DFT results

amorphous Si3N4 bearing NH2 and NH, reconstructed and then loaded with 3.4 HF per square nanometre, recoil ejection of SiF(NH2) from the surface, 14.58 eV of recoil energy imparted along the outward normal to the entire SiF(NH2) moiety, attached via 2 Si–N bonds with its Si lying 2.02 Å beneath the topmost atom, 1.16 nm² simulation cell, 0 K, single run by r²SCAN molecular dynamics (remark: a learned potential made the glass) => maximum magnitude of the restoring force acting on the outgoing SiF(NH2) 8.31 eV/Å, vertical displacement of SiF(NH2) at maximum force 0.920 angstrom, off-normal angle of the SiF(NH2) trajectory as it gets clear of the surface 19 °, translational kinetic energy of SiF(NH2) parallel to the surface at the moment of escape 0.07 eV, ro-vibrational KE of SiF(NH2) upon detachment from the surface 0.84 eV, slab kinetic energy at the moment of SiF(NH2) escape 2.52 eV